When the initial uptake of RuO4 after the inhibitor benzenethiol (100 Pa; a layer with a one-molecule gap in each cell wherever it stays) on clean TiN(100) slab versus an a-Si3N4 slab with mixed termination (4.3 NH2 + 4.3 NH per nm²) (at 10 Pa precursor) is calculated with transition-state theory on rev-vdW-DF2//r²SCAN+rVV10 (no better than guessing on published processes) (remark: this method missed its lab check on sticking probabilities; first steps on ideal surfaces, not a film's selectivity; one patch of a glass that a learned potential made; the slab has a lower form; this approach missed its lab check on selectivity; uptake on TiN(100) is rough), the log10 of the uptake rate on TiN(100) over that on Si3N4 at 150 °C is 9.5 and the log10 of the uptake rate on TiN(100) over that on Si3N4 at 250 °C is 9.0.